Calculated properties

With rev-vdW-DF2, we obtain for As4SO7 (P-1) (at 1.5 GPa) a calculated minimum direct energy gap of 2.354 eV.

With HSE06, we obtain for GaIn₇P₂As₆ (No. 25) ((001) biaxial strain, ε = -1%) a calculated minimum direct energy gap of 0.708 eV.

With r2SCANh, we obtain for PbLaBiZrO6 (R3) a calculated minimum direct energy gap of 3.855 eV and a median optical transition energy of 7.707 eV.

With HSE06+D3(BJ), we obtain for C₁₀H₁₀F₆IN₂P (No. 12) (under biaxial strain of -1.5% in the (100) plane, other dimensions fixed) a calculated minimum direct energy gap of 4.674 eV.

With DD-RSH-CAM, we obtain for CdBaAsF (No. 129) a calculated minimum direct energy gap of 1.909 eV.

With GW (G0W0@r2SCAN), we obtain for mercury(I) iodide (HgI) (No. 139) ((001) biaxial strain, ε = -1%) a calculated minimum direct energy gap of 3.138 eV.

Calculations on TlHBr₂ (No. 140) (under +3% shear between [110] and [001]) with r2SCAN yield a calculated minimum direct energy gap of 2.755 eV.

Calculations on ScNaTe₂ (No. 166) with r2SCAN yield a calculated minimum direct energy gap of 1.557 eV.